crystal & case & theory & remark & result \\
\hline
gaseous InMe(CF3) & name: methyl(trifluoromethyl)indium & binary-encounter-Bethe (BEB) theory on Hartree-Fock orbitals with an ωB97M-V threshold & this method missed its lab check & peak total electron-impact ionization cross section 10.9 Å² \\
F on O's site in amorphous In-Ga-Zn oxide (In:Ga:Zn = 2:1:2) & at an O site originally bonded to Ga at 1.80 Å, Zn at 1.96 Å, In at 2.10 Å & HSE06 (relaxed in HSE06) & a learned potential made the glass; not checked against measurements; one site in one model & Fermi level, counted upwards from the conduction band minimum, at which the ion takes two electrons and parts into a neutral O vacancy and a distant ion (charge +1) 0.25 eV \\